ZnCr2S4 (Fd-3m), on the lattice of CdCr2S4; r2SCAN+rVV10; orientationally averaged effective hole mass (harmonic average) 4.126 m_0; max. atomic spin moment ms 2.844 μ_B
LaTaO4 (P-4m2, #115); DFT-LDA; orientationally averaged effective hole mass (harmonic average) 3.666 m_0
WMo3S4Se4 (Cm, #8), +1.5% strain applied along the [001] axis; PBE+D3(BJ); orientationally averaged effective hole mass (harmonic average) 0.782 m_0; energy difference ΔE with respect to the unstrained lattice 2.467 meV/atom; axial stress under uniaxial loading (tensile positive) 2.804 GPa
Ba3ZrSn2O9 (P4/mmm); GGA-PBEsol; orientationally averaged effective hole mass (harmonic average) 1.481 m_0
Ti3SiC4 (P-43m, #215); GGA-PBEsol; orientationally averaged effective hole mass (harmonic average) 1.238 m_0
ScGe2SbTe5 (P3m1, #156); GLLB-SC; orientationally averaged effective hole mass (harmonic average) 0.126 m_0
Ga3AlN4 (Amm2), +1% uniaxial strain along [010]; GGA-PBEsol; orientationally averaged effective hole mass (harmonic average) 0.451 m_0; energy difference ΔE with respect to the unstrained lattice 0.922 meV/atom; axial stress under uniaxial loading (tensile positive) 2.790 GPa
CsCNS (Pnma), -0.5% biaxial strain in the (001) plane; GGA-PBEsol; orientationally averaged effective hole mass (harmonic average) 4.124 m_0; energy difference ΔE with respect to the unstrained lattice 0.136 meV/atom; average in-plane stress (tensile positive) -0.093 GPa
PbZrO3 (Amm2, #38), (010)-plane biaxial strain: -0.8%; GGA-PBEsol; orientationally averaged effective hole mass (harmonic average) 0.555 m_0; energy difference ΔE with respect to the unstrained lattice 1.462 meV/atom; average in-plane stress (tensile positive) -1.786 GPa
gamma-P3N5, (001)-plane biaxial strain: -2.4%; DFT-LDA (remark: doubtful); orientationally averaged effective hole mass (harmonic average) 0.977 m_0
TiSiO4 (C2, #5), +2% (010) biaxial strain, out-of-plane dimension fixed; WC (remark: doubtful); orientationally averaged effective hole mass (harmonic average) 1.918 m_0
Mg2ZrTiO6 (I4/m, #87); r2SCAN+rVV10 (remark: doubtful); orientationally averaged effective hole mass (harmonic average) 0.861 m_0
InGa2N3 (I-4m2, #119), +1% strain applied along the [001] axis; GGA-PBE; orientationally averaged effective hole mass (harmonic average) 0.161 m_0; energy difference ΔE with respect to the unstrained lattice 0.481 meV/atom; axial stress under uniaxial loading (tensile positive) 1.306 GPa
HfSiO4 (Cmmm, #65); RPBE+U; orientationally averaged effective hole mass (harmonic average) 1.849 m_0
LaCuSTe (P2_1/c, #14); GGA-PBEsol; orientationally averaged effective hole mass (harmonic average) 0.265 m_0
ScAlO3 (Cm, #8), uniaxial [100] strain of -2.4%, laterally clamped; LAK (remark: doubtful); orientationally averaged effective hole mass (harmonic average) 1.502 m_0
InGa3Se4 (P3m1, #156); PBE+D3(BJ); orientationally averaged effective hole mass (harmonic average) 0.171 m_0
ScGe2SbSe5 (P3m1, #156); r²SCAN; orientationally averaged effective hole mass (harmonic average) 0.466 m_0
KBiSn2O6 (C2/m, #12); PBEsol+U; orientationally averaged effective hole mass (harmonic average) 1.402 m_0
LaLuAl2O6 (P4/mmm, #123), at 10 GPa; r2SCAN+rVV10; orientationally averaged effective hole mass (harmonic average) 0.865 m_0
Mg2PCl (P3m1, #156); DFT-LDA (remark: doubtful); orientationally averaged effective hole mass (harmonic average) 0.388 m_0
SnGeN2 (Ima2), +1% biaxial strain in the (001) plane, other dimensions held; PBE+D3; orientationally averaged effective hole mass (harmonic average) 0.648 m_0
B2Te3 (R-3c, #167); GLLB-SC; orientationally averaged effective hole mass (harmonic average) 0.351 m_0
Al7PAs5Sb (R3m, #160); GGA-PBEsol (remark: doubtful: the gap is so narrow that the bands may be inverted); orientationally averaged effective hole mass (harmonic average) 0.283 m_0
Zn4SnS6 (Cc); GGA-PBE; orientationally averaged effective hole mass (harmonic average) 0.500 m_0
Sr2HfSnO6 (P4/m, #83), +1.6% strain applied along the [100] axis; GGA-PBE; orientationally averaged effective hole mass (harmonic average) 1.197 m_0; energy difference ΔE with respect to the unstrained lattice 2.100 meV/atom; axial stress under uniaxial loading (tensile positive) 3.141 GPa
La2Ti2O7 (Cmc21), -2.25% biaxial strain in the (001) plane; PBE+U; orientationally averaged effective hole mass (harmonic average) 2.805 m_0
GeSi2O6 (C2, #5), (001)-plane biaxial strain: -3%; PBE+D3 (remark: doubtful); orientationally averaged effective hole mass (harmonic average) 2.529 m_0
PbSnO3 (Pm-3m, #221), lattice parameters set to PbTiO3 values; RPBE; orientationally averaged effective hole mass (harmonic average) 0.640 m_0
YAgOS (R3m, #160); GGA-PBE; orientationally averaged effective hole mass (harmonic average) 0.532 m_0
In3GaTeSe3 (P3m1, #156), +1% strain applied along the [0001] axis; PBE+D3(BJ); orientationally averaged effective hole mass (harmonic average) 0.130 m_0; energy difference ΔE with respect to the unstrained lattice 0.271 meV/atom; axial stress under uniaxial loading (tensile positive) 0.318 GPa
ZrSi5N8 (R-3m, #166); GFN1-xTB (tight binding); orientationally averaged effective hole mass (harmonic average) 0.995 m_0; G_VRH 148.4 GPa; VRH-averaged elastic modulus E 365.6 GPa; C11 426.5 GPa; C12 98.68 GPa